Simulation summary

Crystal  Space group  System  Functional  Remark  Result  expt.
Cu2Al2S3Se  C2  Mn substituting for Cu, 1 in 8  DFT-PBEsol  -  substitutional energy 1.22 eV  -
(11-20) rhombohedral chromium diboride surface  R-3m, #166  5.8 Å thick  DFT-PBEsol  -  vacuum work function 5.10 eV  CrB2 (P6/mmm): work function = 3.18 eV
(10-10) rhombohedral Sc4Ru3Ga surface  R-3m, #166  5.2 Å thick  HSEsol  -  electronic DOS in a window of about ±0.2 eV centered on the Fermi energy 0.389 states/eV per atom  -
Ir3S2Te4  C2/m  -  DFT (r2SCAN)  -  ρ 9.816 g/cm³; average nearest-neighbour interatomic distance 2.518 Å; unit-cell parameter a 19.28 Å; cell length b 3.888 Å; lattice parameter c 5.212 Å; β (conventional cell) 94.53 degrees  -
tetragonal Al2CS  I-42d, #122  -  HISS  -  effective mass of electrons 0.32 m_0  -
tetragonal ordered Cs1.5K0.5S  P-4m2, #115  substitutional Sr impurity at the Cs site (site 2 of 3), substitution level 1/12  DFT (r2SCAN)  -  computed width of the largest electronic gap close to EF 2.038 eV; computed occupied-unoccupied gap 0.000 eV  -
tetragonal ordered Zr0.5Ti3.5AuAg  I4mm, #107  -  DFT (r2SCAN)  -  computed Eg 0.00 eV  -
tetragonal LiAgUF8  I-4m2, #119  -  DFT-PBEsol  doubtful  average high-frequency dielectric constant 4.151; directionally averaged long-wavelength refractive index 2.037  -
half-Heusler MgPdSb  -  -  DFT (LDA)  -  electronic DOS in a window of about ±0.2 eV centered on the Fermi energy 0.415 states/eV per atom; average band velocity magnitude at EF 8.089 10⁵ m/s  -
calcium stannate  -  thin film exposing the (110) face, ~12 Å thick, indexed on the ordered crystal's axes  hybrid DFT (HSE06)  -  computed Eg 3.11 eV  -
tetragonal Ti3Cu2Al  P4/mmm, #123  -  DFT (r2SCAN)  -  electronic DOS in a window of about ±0.4 eV centered on the Fermi energy 0.999 states/eV per atom  -
(11-20) hexagonal BaHfAs2 surface  P63/mmc, #194  8.0 Å thick  hybrid DFT (HSE06)  doubtful: it includes the strain energy of another functional's geometry  surface formation energy 0.73 J m⁻²  -
(001) orthorhombic Pt6Pd5Ga surface  Immm, #71  17.5 Å thick  DFT (r2SCAN)  -  average nearest-neighbour interatomic distance 2.718 Å; slab thickness between the outermost nuclei 15.69 Å; closest atom–atom distance 2.639 Å  -
monoclinic ordered Hf0.75Ti0.25SSe  Cm, #8  -  MVS  -  computed Eg 0.58 eV  -
(10-10) hexagonal ScCuGe surface  P-62m, #189  5.6 Å thick  hybrid DFT (HSE06)  -  electronic DOS in a window of about ±0.2 eV centered on the Fermi energy 0.273 states/eV per atom  -
FeGa  R-3m  Zn substituting for Ga (site 3 of 3), 1 in 13  GAM  -  electronic DOS in a window of about ±0.4 eV centered on the Fermi energy 0.562 states/eV per atom; electron spin polarization in an energy window around EF -60.06 %; cell spin magnetic moment 30.3 μ_B; largest local magnetic moment (spin contribution) 2.593 μ_B  -
monoclinic Sr4FeCo3N8  Cm, #8  -  PET-OMat-S (machine-learned potential)  -  compression modulus 90 GPa  -
HfZr2TiN4  P-6m2  (11-20) surface, 7.7 Å film  HISS  doubtful: it includes the strain energy of another functional's geometry  surface formation energy 2.54 J m⁻²  -
ZrRuCoGa  F-43m  (110) surface, 4.3 Å film  hybrid DFT (HSE06)  doubtful  vacuum work function 3.97 eV  -
monoclinic Ca2BN  C2/m, #12  neutral interstitial Ca, 24-atom host supercell  AM05  -  electronic DOS in a window of about ±0.4 eV centered on the Fermi energy 0.379 states/eV per atom  -
(110) tetragonal Hf5In3 surface  P4/mmm, #123  6.5 Å thick  r2SCAN+D3(BJ)  doubtful: it includes the strain energy of another functional's geometry  surface formation energy 1.91 J m⁻²  -
Hf3ZrSe8  P1  -  DFT (r2SCAN)  -  computed Eg 1.01 eV  -
trigonal SiBiTe3  P-31m, #162  -  TASK  -  effective mass of electrons 0.32 m_0  -
epsilon-tantalum nitride  P-62m, #189  -  DFT-PBEsol  -  electronic DOS in a window of about ±0.4 eV centered on the Fermi energy 0.113 states/eV per atom  -